DFT-LDA run on chalcopyrite zinc germanium phosphide(110) surface, 7.8 Å film finished: surface energy γ = 1.00 J/m²
r2SCAN+rVV10 run on TiNiCuZn(110) surface [P4mm, tetragonal], 4.3 Å film (remark: doubtful: it includes the strain energy of another functional's geometry) finished: surface energy γ = 1.75 J/m²
DFT (PBEsol) run on NaSbO2 (sodium antimonite) [C2/c, monoclinic], (001) slab, 8.7 Å film finished: surface energy γ = 0.45 J/m²
PBEsol+U+D3 run on LaCuOS (lanthanum copper oxysulfide) [P4/nmm, tetragonal], (100) slab, 6.0 Å film (remark: doubtful: it includes the strain energy of another functional's geometry) finished: surface energy γ = 1.35 J/m²
PBE+D3(BJ) run on zinc-blende ZnS [F-43m], (110) surface, 5.7 Å film (remark: doubtful: it includes the strain energy of another functional's geometry) finished: surface energy γ = 0.83 J/m²
r2SCAN meta-GGA run on HfTaN2(11-20) surface [P-6m2, hexagonal], 6.0 Å film finished: surface energy γ = 2.46 J/m²
MACE-MPA-0 (machine-learned potential) run on Sc2In(10-10) surface [P63/mmc, hexagonal], 8.6 Å film finished: surface energy γ = 1.25 J/m²
DFT (PBE) run on CdSnMoO6 [P312], (11-20) surface, 8.0 Å film finished: surface energy γ = 0.80 J/m²